Calculated properties

Task: estimate the r²SCAN+rVV10 result for Y-substituted wurtzite AlN (8.33% of all cation sites) with neighboring c-plane cation layers filled one by one (zero stress, Al₄₄Y₄N₄₈ supercell, homogeneous polarization switching via the layered hexagonal phase).
Answer: volume per cation site at the transition state 20.73 Å3, c/a ratio at the saddle point 1.278 and computed Eg (at the transition state) 3.1 eV